First-principles data

| crystal | symmetry | method | result |
|---|---|---|---|
| monoclinic YMg₉Cu₃ | C2/m | r2SCAN | L* 87; a* -1; CIE b* 1; CIELAB chroma C* 1 |
| hexagonal Zr₄PN₃ | P6₃/mmc | r2SCAN | N_4d(E_F) of Zr in states/(eV·Zr atom) 0.31; N_3p(E_F) of P in states/(eV·P atom) 0.084; N_2p(E_F) of N in states/(eV·N atom) 0.057 |
| Cu2Ti3W(PO4)6 | P1 | r²SCAN+U | EFG tensor eigenvalue V_zz for W -19.0 ×10²¹ V/m²; W-site field-gradient asymmetry parameter 0.65 |
| HfGeSe4 | Cmc21 | r²SCAN+rVV10 | in-plane m_e* 0.43 m0; electron DOS mass m_de 0.98 m0; effective conduction band density of states (300 K) 2.4e+19 cm⁻³; energy of the next conduction band above the lowest one 0.00 eV; m_h* 0.50 m0; in-plane hole effective mass 0.45 m0 |
| triclinic Sr₁₆Cu₈O₂₃ | P1̄ | r2SCAN | elastic constant C24 14.0 GPa; elastic constant C25 -5.6 GPa; elastic constant C26 -9.7 GPa; elastic constant C34 6.0 GPa; elastic constant C35 2.5 GPa; elastic constant C36 -0.4 GPa |
| orthorhombic Pd₆Cu₅Se | Immm | r2SCAN | C_abs/V of a small sphere in water (400–700 nm) 18 μm²/μm³; C_abs/V of a small sphere in water (700–1350 nm) 4.1 μm²/μm³ |
| monoclinic RbKAgF₆ | Cm | HSE06 | maximum magnitude of the atomic-sphere moment μ(Ag) 0.38 μ_B; maximum magnitude of the atomic-sphere moment μ(F) 0.24 μ_B |
| orthorhombic LaVSe₃ | Pnma | r2SCAN | volume per atom 22.8 Å3/atom |